DFT results

Task: estimate the rev-vdW-DF2 result for a freestanding sheet of Zr₃S₂Se₄.
Answer: electron affinity 5.4 eV